the gas-phase dissociative ionization e⁻ + TaCl4(dmae) → TaCl3(dmae)⁺ + Cl + 2 e⁻ (dmae: 2-dimethylaminoethoxo) was studied in PBE0-D3(BJ)//ωB97X-D3(BJ) (remark: not checked against measurements), where its Eth (thermochemical, 0 K) equals 9.93 eV.
the gas-phase dissociative electron attachment e⁻ + GaMe2I → GaMeI⁻ + CH3 was studied in ωB97M-V//ωB97X-D3(BJ) (remark: not checked against measurements), where its Eth (thermochemical, 0 K) equals 1.01 eV.
Within PBE0-D3(BJ)//ωB97X-D3(BJ), the gas-phase EI fragmentation pathway PtO(OH) + e⁻ → Pt(OH) + O⁺ + 2e⁻ (remark: not checked against measurements) is found to have an Eth (thermochemical, 0 K) of 18.13 eV.
electron-impact cracking of BCl₂(NH₃) gas to BCl(NH₃)⁺ + Cl + 2e⁻ was studied in ωB97M-V//ωB97X-D3(BJ) (remark: not checked against measurements), where its Eth (thermochemical, 0 K) equals 10.87 eV.
Within B2GP-PLYP-D3(BJ)//ωB97X-D3(BJ), the gas-phase dissociative electron attachment e⁻ + ZnMe(SiH3) → Zn(SiH3)⁻ + CH3 (remark: not checked against measurements) is found to have an Eth (thermochemical, 0 K) of 1.73 eV.
the gas-phase dissociative electron attachment e⁻ + ClCN → CN⁻ + Cl (parent molecule: cyanogen chloride) was studied in CCSD(T)//ωB97X-D3(BJ) (remark: not checked against measurements), where its Eth (thermochemical, 0 K) equals 0.45 eV.
Within CCSD(T)//ωB97X-D3(BJ), the gas-phase dissociative electron attachment e⁻ + SiClI3 → SiClI2 + I⁻ (remark: not checked against measurements) is found to have an Eth (thermochemical, 0 K) of -0.10 eV.
the gas-phase DEA pathway of MoF(OH) with MoF⁻ as the ionic fragment and OH as the neutral fragment was studied in CCSD(T)//ωB97X-D3(BJ) (remark: not checked against measurements; a ground state's spin is unsure), where its Eth (thermochemical, 0 K) equals 3.29 eV.
the gas-phase dissociative ionization e⁻ + Si(OtBu) → Si + OtBu⁺ (rearranged) + 2 e⁻ was studied in B2GP-PLYP-D3(BJ)//ωB97X-D3(BJ) (remark: not checked against measurements), where its Eth (thermochemical, 0 K) equals 10.45 eV.
Within B2GP-PLYP-D3(BJ)//ωB97X-D3(BJ), the gas-phase dissociative ionization e⁻ + BCl2(OMe) → BCl2 + OCH3⁺ (rearranged) + 2 e⁻ (remark: not checked against measurements) is found to have an Eth (thermochemical, 0 K) of 12.97 eV.
the gas-phase dissociative ionization e⁻ + Ni(PMe3) → Ni⁺ + PMe3 + 2 e⁻ was studied in B2GP-PLYP-D3(BJ)//ωB97X-D3(BJ) (remark: not checked against measurements; a ground state's spin is unsure), where its Eth (thermochemical, 0 K) equals 10.00 eV.
Within r2SCAN-D4//ωB97X-D3(BJ), the gas-phase dissociative electron attachment e⁻ + AlH3(NHMe2) → AlH2(NHMe2) + H⁻ (remark: not checked against measurements) is found to have an Eth (thermochemical, 0 K) of 2.89 eV.
Within PBE0-D3(BJ)//ωB97X-D3(BJ), the electron-induced breakup of a free As(OH) molecule into atomic arsenic, the OH⁺ cation and 2 outgoing electrons (remark: not checked against measurements) is found to have an Eth (thermochemical, 0 K) of 16.15 eV.
Within r2SCAN-D4//ωB97X-D3(BJ), the gas-phase dissociative ionization e⁻ + SiH2(NiPr2) → SiH2⁺ + NiPr2 + 2 e⁻ (remark: not checked against measurements) is found to have an Eth (thermochemical, 0 K) of 11.89 eV.
Within ωB97M-V//ωB97X-D3(BJ), the gas-phase dissociative ionization e⁻ + CoCl2(py) → CoCl2 + pyridine⁺ + 2 e⁻ (py: pyridine) (remark: not checked against measurements) is found to have an Eth (thermochemical, 0 K) of 10.41 eV.
Within CCSD(T)//ωB97X-D3(BJ), the Hf(NCO)⁺ + NCO⁻ channel in the electron-impact ion-pair dissociation of gas-phase Hf(NCO)₂ (remark: not checked against measurements) is found to have an Eth (thermochemical, 0 K) of 8.61 eV.
the gas-phase dissociative electron attachment e⁻ + MoCpH(CO)3 → MoCpH(CO)2⁻ + CO was studied in ωB97M-V//ωB97X-D3(BJ) (remark: not checked against measurements), where its Eth (thermochemical, 0 K) equals 0.28 eV.
the gas-phase dissociative electron attachment e⁻ + CrO2HEt → CrO2Et⁻ (rearranged) + H was studied in PBE0-D3(BJ)//ωB97X-D3(BJ) (remark: not checked against measurements; the double hybrid and the other functionals disagree), where its Eth (thermochemical, 0 K) equals -0.35 eV.
Within r2SCAN-D4//ωB97X-D3(BJ), dissociative electron attachment to gas-phase GeH₂Br yielding H⁻ and GeHBr (remark: not checked against measurements) is found to have an Eth (thermochemical, 0 K) of 1.36 eV.
Within PBE0-D3(BJ)//ωB97X-D3(BJ), gas-phase SiH₃⁺ formation via e⁻ + NSi₂H₆ → SiH₃N + SiH₃⁺ + 2e⁻ (parent molecule: disilylaminyl radical) (remark: not checked against measurements) is found to have an Eth (thermochemical, 0 K) of 12.16 eV.
the gas-phase dissociative ionization e⁻ + CuEt → Cu⁺ + C2H5 + 2 e⁻ was studied in CCSD(T)//ωB97X-D3(BJ) (remark: not checked against measurements), where its Eth (thermochemical, 0 K) equals 10.06 eV.
the gas-phase dissociative electron attachment e⁻ + Pt(MeCp)Me2 → PtMe2 + MeCp⁻ was studied in ωB97M-V//ωB97X-D3(BJ) (remark: not checked against measurements), where its Eth (thermochemical, 0 K) equals 0.75 eV.
Within PBE0-D3(BJ)//ωB97X-D3(BJ), the gas-phase dissociative electron attachment e⁻ + InMe2(iBu) → InMe2⁻ + iBu (remark: not checked against measurements) is found to have an Eth (thermochemical, 0 K) of 1.30 eV.
the gas-phase dissociative electron attachment e⁻ + mmp → Me2CO + CH2OMe⁻ (rearranged) (parent molecule: 1-methoxy-2-methyl-2-propoxyl radical) was studied in r2SCAN-D4//ωB97X-D3(BJ) (remark: not checked against measurements), where its Eth (thermochemical, 0 K) equals -1.68 eV.